Calculated properties

[r²SCAN] dihafnium silicide (Hf2Si) [I4/mcm], Hf_Si–V_Si defect complex (remark: this method missed its lab check on diffusion in compounds): migration energy Em (∥ c) = 2.58 eV, defect formation energy plus migration barrier along the c axis, stoichiometric crystal at 300 °C = 8.32 eV, Em (∥ c) from the lowest metastable minimum on the path = 1.73 eV
[optB86b-vdW on r2SCAN geometries] zirconium mononitride (ZrN) [Fm-3m], Al diffusion via vacancies, replacing zirconium, with a zirconium-site vacancy as its partner (remark: not checked against measurements; activation energies built on it missed their lab check): barrier to long-range 3D migration = 4.08 eV, highest saddle-point energy for solute jumps, relative to the most stable solute–vacancy pair = 1.92 eV
[GGA-PBEsol] adatom of aluminum on the Al-terminated (101) facet of the I4/mmm phase of Al4Ca, bulk-terminated, minimum-surface-energy termination (remark: the same calculation in r2SCAN missed its lab check on pure metals' adatoms; this ideal face wouldn't be stable in equilibrium): migration energy Em for motion along [010] = 0.41 eV, migration barrier along [010] relative to the lowest metastable state on the path = 0.41 eV, Em (⊥ [010]) = 0.88 eV
[RPBE on r2SCAN geometries] rhenium (Re) [P63/mmc], Mo diffusion via vacancies, replacing rhenium, with a rhenium-site vacancy as its partner (remark: not checked against measurements): migration barrier within the (001) plane = 1.56 eV, Em (3D), upper bound = 1.63 eV, highest saddle-point energy for solute jumps, relative to the most stable solute–vacancy pair = 0.78 eV, solute–vacancy binding enthalpy at 0 K (positive when the pair is bound) = 0.12 eV
[r²SCAN] Si adatom on the terminating Si layer of C40-structured NbSi2(10-11), surface reconstructed within the as-cleaved cell, lowest-energy structure found (remark: this method missed its lab check on pure metals' adatoms; a lower path may exist; this form of the face wouldn't be stable in equilibrium): Em (⊥ [010]) = 0.79 eV
[PBEsol on r2SCAN geometries] titanium monocarbide (TiC) [Fm-3m], migration of the Ag interstitial (remark: not checked against measurements): barrier to long-range 3D migration = 4.10 eV, solution energy at the highest saddle point, relative to bulk Ag = 11.62 eV, E_int − E_min, with E_int for the true interstitial and E_min for the lowest-energy form, on a host site = 3.54 eV, direct interstitial hopping barrier (no intermediate substitutional configuration) = 0.85 eV
[RPBE] the Al adatom on Al/Ru-terminated Os2Al3-type Ru2Al3(112), ideal cut, lowest-energy termination (remark: the same calculation in r2SCAN missed its lab check on pure metals' adatoms; a lower path may exist; this ideal face wouldn't be stable in equilibrium; uses lower magnetic states in which it wasn't relaxed): Em (⊥ [-110]) = 1.48 eV
[r²SCAN] Ir adatom on fcc Ir(100), ideal bulk-truncated surface (remark: this method missed its lab check; uses lower magnetic states in which it wasn't relaxed): migration energy Em = 0.48 eV, activation energy of diffusion, formation plus migration = 1.24 eV